{"formula": "monoclinic nickel tungstate", "case": "at a temperature of 300 K", "xc": "r2SCAN+U", "cubic forces at classical thermal displacements percent of harmonic": 14, "four phonon percent of heat carrying phonons scattering": 4, "tunnelling percent of conductivity": 3}
{"formula": "lithium oxide", "sg": "P42/mnm", "case": "at a temperature of 600 K", "xc": "r2SCAN meta-GGA", "median free path (heat carriers) [nm]": 4.5, "median speed (heat carriers) [km/s]": 5.3, "median lifetime (heat carriers) [ps]": 0.81}
{"formula": "Rh1 Sb1 Th1", "sg": "F-43m", "case": "holes", "xc": "r2SCAN+SOC", "remark": "The undoped crystal's own electrons and holes change the coefficient by 10 μV/K or more up to 10¹⁹ per cm³ at 900 K, and the second set's often at heavier doping and lower temperature too. Those values hang on the gap, and on giving electrons and holes the same relaxation time. HSE06 gives these bands a gap of 1.15 eV", "Seebeck coefficient at 900 K (doping 1e+18 per cm³) [μV/K]": 169, "Seebeck coefficient at 900 K (doping 1e+19 per cm³) [μV/K]": 555, "Seebeck coefficient at 900 K (doping 1e+20 per cm³) [μV/K]": 391, "Seebeck coefficient at 900 K (doping 1e+21 per cm³) [μV/K]": 212}
{"formula": "Ag2 Fe1 Se4 Sn1", "sg": "Pmn21", "xc": "r2SCAN+rVV10", "net magnetic moment [μB/atom]": 0.00}
{"formula": "Co1 Ge1 S1", "sg": "P21/c", "xc": "HSE06+SOC", "undoped conductivity over relaxation time (third, 300 K) [×10¹⁸ per Ω m s]": 0.0022, "undoped conductivity over relaxation time (third, 600 K) [×10¹⁸ per Ω m s]": 0.26, "undoped conductivity over relaxation time (third, 900 K) [×10¹⁸ per Ω m s]": 1.5}
{"formula": "Nd3Ni6Ga2", "sg": "Im-3m", "xc": "r2SCAN meta-GGA", "bulk modulus [GPa]": 97}
{"formula": "Ga3AsS3", "sg": "Cm", "case": "holes", "xc": "HSE06+SOC", "Seebeck coefficient at 300 K (doping 1e+18 per cm³) [μV/K]": 540, "Seebeck coefficient at 300 K (doping 1e+19 per cm³) [μV/K]": 343, "Seebeck coefficient at 300 K (doping 1e+20 per cm³) [μV/K]": 161, "Seebeck coefficient at 300 K (doping 1e+21 per cm³) [μV/K]": 31}
{"formula": "Rb2CO3", "sg": "P21/c", "case": "electrons", "xc": "HSE06+SOC", "highest power factor over relaxation time (300 K) [×10¹⁰ W/(m K² s)]": 3.1, "highest power factor over relaxation time (600 K) [×10¹⁰ W/(m K² s)]": 8.8, "highest power factor over relaxation time (900 K) [×10¹⁰ W/(m K² s)]": 16}
{"formula": "Ba2RhTaO6", "sg": "P63/mmc", "xc": "r2SCAN meta-GGA", "vibrational free energy (50 K) [meV/atom]": 59, "vibrational free energy (100 K) [meV/atom]": 57, "vibrational free energy (200 K) [meV/atom]": 45, "vibrational free energy (298 K) [meV/atom]": 25, "vibrational free energy (600 K) [meV/atom]": -73, "vibrational free energy (1000 K) [meV/atom]": -260}
{"formula": "Al3 F12 Na1 Rb2", "sg": "P21/m", "xc": "r2SCAN meta-GGA", "remark": "without LO-TO splitting", "highest zone-center phonon frequency [cm-1]": 731}
{"formula": "TlTbTe2", "sg": "R-3m", "case": "holes", "xc": "HSE06 hybrid DFT", "Seebeck coefficient at 600 K (doping 1e+18 per cm³) [μV/K]": 380, "Seebeck coefficient at 600 K (doping 1e+19 per cm³) [μV/K]": 193, "Seebeck coefficient at 600 K (doping 1e+20 per cm³) [μV/K]": 66}
{"formula": "tungsten diphosphide", "sg": "Cmc21", "case": "holes", "xc": "HSE06+SOC", "Seebeck coefficient at 900 K (doping 1e+18 per cm³) [μV/K]": 1, "Seebeck coefficient at 900 K (doping 1e+19 per cm³) [μV/K]": 1, "Seebeck coefficient at 900 K (doping 1e+20 per cm³) [μV/K]": 2, "Seebeck coefficient at 900 K (doping 1e+21 per cm³) [μV/K]": 11}
{"formula": "B2 Ir2 Zn1", "sg": "I4/mmm", "xc": "PBEsol+SOC", "highest phonon energy [meV]": 92}
{"formula": "YZrF7", "sg": "P21", "case": "electrons", "xc": "HSE06+SOC", "Seebeck coefficient at 300 K (doping 1e+18 per cm³) [μV/K]": -674, "Seebeck coefficient at 300 K (doping 1e+19 per cm³) [μV/K]": -476, "Seebeck coefficient at 300 K (doping 1e+20 per cm³) [μV/K]": -281, "Seebeck coefficient at 300 K (doping 1e+21 per cm³) [μV/K]": -106}
{"formula": "Ge5 Pr2 Ru3", "sg": "P4/mnc", "case": "Ge 3d core level, reference: germanium, in space group 227", "xc": "r2SCAN meta-GGA", "binding energy from the Fermi level [eV]": 28.73, "binding energy shift [eV]": -0.63, "initial state part of the shift [eV]": -0.31, "screening part of the shift [eV]": -0.33}
{"formula": "BaSi4O9", "sg": "P-6c2", "xc": "r2SCAN meta-GGA", "mean linear thermal expansion at 300 K [ppm/K]": 3.0, "mean linear thermal expansion from 300 to 1000 K [ppm/K]": 4.4, "fully quasi harmonic thermal expansion at 300 K [ppm/K]": 3.0, "mean Gruneisen parameter at 300 K": 0.61, "thermal pressure at 300 K [MPa/K]": 1.3, "zero point swelling [% of volume]": 0.68}